First-principles data

Task: estimate the r2SCAN result for the (11-20) surface of Sm2Mn12P7 (space group P-6) (ending in Mn over P and 2 Mn).
Answer: work function φ 3.77 eV

Q: What does r2SCAN give for a cubic Sn2Ag3Ge3P6(1 1 0) slab (space group I-43m, no. 217) (terminated by 2 Ag over Ge2P3)?
A: The work function φ is 4.80 eV.